Q: What does r2SCAN meta-GGA give for AgPt(PO4)2 (P-1) (remark: metallic, and in good metals electrons carry most of the heat)?
A: The K/μ is 1.08, the speed of sound (longitudinal) is 3.73 km s⁻¹, the shear wave velocity is 2.40 km s⁻¹, the average sound speed v_avg is 2.63 km s⁻¹, the Debye temperature is 332 K and the κ_min is 0.85 W/m·K.

Task: estimate the r2SCAN+rVV10 result for Ag2PS5 (Cm) (remark: metallic, and in good metals electrons carry most of the heat).
Answer: K/μ 1.96, speed of sound (longitudinal) 3.12 km s⁻¹, shear wave velocity 1.72 km s⁻¹, average sound speed v_avg 1.92 km s⁻¹, Debye temperature 204 K and κ_min 0.47 W/m·K

Q: What does r2SCAN meta-GGA give for Zr3AsN (Cmcm) (remark: metallic, and in good metals electrons carry most of the heat)?
A: The K/μ is 1.77, the speed of sound (longitudinal) is 6.42 km s⁻¹, the shear wave velocity is 3.65 km s⁻¹, the average sound speed v_avg is 4.05 km s⁻¹, the Debye temperature is 472 K and the κ_min is 1.2 W/m·K.

Q: What does r2SCAN meta-GGA give for CuMgP2O7 (P-1)?
A: The K/μ is 1.43, the speed of sound (longitudinal) is 6.03 km s⁻¹, the shear wave velocity is 3.62 km s⁻¹, the average sound speed v_avg is 4.01 km s⁻¹, the Debye temperature is 532 K and the κ_min is 1.5 W/m·K.

Task: estimate the r2SCAN+U result for AgVO(AsO4) (C2/c).
Answer: K/μ 2.36, speed of sound (longitudinal) 5.81 km s⁻¹, shear wave velocity 3.02 km s⁻¹, average sound speed v_avg 3.38 km s⁻¹, Debye temperature 441 K and κ_min 1.3 W/m·K

Q: What does r2SCAN meta-GGA give for SrCa2Ir (Cmcm) (remark: metallic, and in good metals electrons carry most of the heat)?
A: The K/μ is 1.75, the speed of sound (longitudinal) is 3.18 km s⁻¹, the shear wave velocity is 1.81 km s⁻¹, the average sound speed v_avg is 2.02 km s⁻¹, the Debye temperature is 191 K and the κ_min is 0.38 W/m·K.

Q: What does r2SCAN meta-GGA give for Sc6Mg2CO (Fm-3m) (remark: metallic, and in good metals electrons carry most of the heat)?
A: The K/μ is 1.62, the speed of sound (longitudinal) is 7.25 km s⁻¹, the shear wave velocity is 4.22 km s⁻¹, the average sound speed v_avg is 4.68 km s⁻¹, the Debye temperature is 524 K and the κ_min is 1.2 W/m·K.

Task: estimate the r2SCAN meta-GGA result for Sc4RhGa3 (P4/mmm) (remark: metallic, and in good metals electrons carry most of the heat).
Answer: K/μ 2.46, speed of sound (longitudinal) 5.11 km s⁻¹, shear wave velocity 2.62 km s⁻¹, average sound speed v_avg 2.94 km s⁻¹, Debye temperature 333 K and κ_min 0.84 W/m·K